Calculated properties

We ran vdW-DF-cx on tetragonal Ag2BaF12 (space group P-4m2) and found that its theoretical band gap E_g is 0.40 eV.

When the (110) surface of MoP (space group I41md) (7.9 Å film) is calculated with DFT (LDA) (remark: doubtful: it includes the strain energy of another functional's geometry), the E_surf is 2.35 J/m2.

We ran DFT-r2SCAN on a (001)-oriented surface of tetragonal Ti2GeO6 (space group P4_2/mnm) (t_film = 8.8 Å) and found that its ionization energy is 6.70 eV.

We ran DFT-HSE06 on a (001)-oriented surface of monoclinic calcium diselenite (space group C2/c) (t_film = 8.0 Å) and found that its ionization energy is 7.24 eV.

When neutral Pb_i in orthorhombic ordered PbS0.75Se0.25 (space group Pmmm) (32-atom cell, chemical potentials of the pure elements) is calculated with DFT-HSE06 (remark: doubtful: it includes the strain energy of another functional's geometry), the formation enthalpy is 2.95 eV.

We ran DFT-PBEsol on the (100) surface of MgLaIrGe2 (space group I-4m2) (6.2 Å film) and found that its vacuum work function is 3.70 eV.

When Sb substituting for As in U3As4 (space group I-43d) (1 in 16) is calculated with PET-OMat-S (machine-learned potential), the substitutional energy is 1.07 eV.

When Ge_Sb (site 1 of 3) in monoclinic Al2In2PSb3 (space group Pm) (substituted fraction x = 1/12) is calculated with optB86b-vdW (remark: doubtful: it includes the strain energy of another functional's geometry), the substitutional energy is 0.28 eV.

We ran DFT-r2SCAN on monoclinic CuFrCl3 (space group C2/c) and found that its largest atomic spin magnetic moment is 0.582 μB.

We ran DFT-HSE06 on neutral Si_Ge (site 3 of 6) in orthorhombic ordered Sn0.0625Si0.4375Ge0.5 (space group Pmm2) (supercell size: 32 atoms) and found that its theoretical largest gap near E_F is 0.859 eV and its theoretical energy gap between occupied and unoccupied states is 0.859 eV.

We ran DFT-r2SCAN on the (100) surface of InGaSSe (space group Pmn21) (3.9 Å film) and found that its electron affinity is 4.37 eV.

When tetragonal ordered ScSe0.8S0.2 (space group I4/m) is calculated with WC (remark: doubtful: it includes the strain energy of another functional's geometry), the formation energy is -1.82 eV atom⁻¹.

We ran DFT-r2SCAN on a (100)-oriented surface of orthorhombic ordered InP0.25As0.75 (space group Pmn2_1) (t_film = 10.7 Å) and found that its theoretical direct gap E_g,dir is 1.075 eV.

When a (010)-oriented surface of monoclinic V2TaN (space group C2/m) (t_film = 6.5 Å) is calculated with TM, the theoretical band gap E_g is 0.00 eV.

We ran WC on orthorhombic W2NbCN2 (space group Amm2) (remark: doubtful: it includes the strain energy of another functional's geometry) and found that its formation energy is -0.69 eV atom⁻¹.

When a (11-20)-oriented surface of hexagonal SrLiP (space group P-6m2) (t_film = 10.6 Å) is calculated with TASK, the ionization energy is 2.70 eV.